When monoclinic Ti₅Cd [P2/m] is calculated with HSE06, the DOS within ~0.4 eV of E_F is 0.854 states/eV per atom and the frequency of the highest optical mode at Γ in the computed cell is 283.7 cm⁻¹. We ran LDA on PdPtZn10 [C2/m] and found that its DOS within ~0.4 eV of E_F is 0.239 states/eV per atom. In experiments on unstrained PtMn (P4/mmm), the ordered moment is 4.3 μB (for Mn, atomically ordered). When tetragonal PtMn [P4/mmm] (+0.8% [001] uniaxial strain) is calculated with r2SCAN (remark: doubtful: the run may have ended in a false, metastable or unconverged electronic or spin state), the DOS within ~0.4 eV of E_F is 0.344 states/eV per atom, the frequency of the highest optical mode at Γ in the computed cell is 219.2 cm⁻¹ and the highest spin moment of any atom is 4.109 μ_B. We ran r2SCAN on orthorhombic Pt₂PdB [Imma] and found that its DOS within ~0.4 eV of E_F is 0.487 states/eV per atom. We ran vdW-DF-cx on orthorhombic ZrV₂GaN [Cmcm] and found that its DOS within ~0.4 eV of E_F is 0.739 states/eV per atom. We ran PBEsol on orthorhombic La₂Ta₃NbIr₄ [C222] and found that its DOS within ~0.4 eV of E_F is 0.631 states/eV per atom, its Hill shear modulus is 57.17 GPa, its E_Hill is 153.9 GPa, its frequency of the highest optical mode at Γ in the computed cell is 246.5 cm⁻¹, its LaTa₂Ir₂–LaNb₂Ir₂ mixing energy (I4/mmm endmembers as reference) is 0.551 meV/atom and its Poisson's ratio ν_H in the Hill approximation is 0.346. When orthorhombic YRh₂AlGa [Fmm2] is calculated with HISS, the DOS within ~0.4 eV of E_F is 0.358 states/eV per atom, the frequency of the highest optical mode at Γ in the computed cell is 368.7 cm⁻¹ and the YRh₂Ga₂–YRh₂Al₂ mixing energy (I4/mmm endmembers as reference) is -5.625 meV/atom. We ran PBEsol on tetragonal Au₂CdGeTe₄ [I4̄] and found that its DOS within ~0.4 eV of E_F is 0.205 states/eV per atom and its frequency of the highest optical mode at Γ in the computed cell is 200.5 cm⁻¹.